DFT results

Within HSE06 ΔSCF on r²SCAN+rVV10 geometries, a C atom (in C4F6; bonded to 2 F and C) of reacted hexafluorobutadiene (turned into C5H3F6 (with CH3 from the slab, on Si)) on α-cristobalite SiO2(101) with 4.9 Si-CH3 per nm² (coverage 0.61 per nm²) (remark: its lab check passed, but had no case like this; other products may be lower) is found to have a core-level C 1s binding energy (from the vacuum level of the adsorbate-free surface, calibrated to one measured line) of 294.73 eV. Within HSE06 ΔSCF on r²SCAN+rVV10 geometries, a C atom (in C5H7O2; bonded to O and 2 C; one of 2 alike) of reacted acetylacetone (enol) (split into C5H7O2 (on Mg) and H (on O)) on clean MgO(100) (at a coverage of 0.71/nm²) (remark: other products may be lower; less sure, as electrons probably drifted into a level that the hole pulls down) is found to have a core-level C 1s binding energy (from the vacuum level of the adsorbate-free surface, calibrated to one measured line) of 291.31 eV.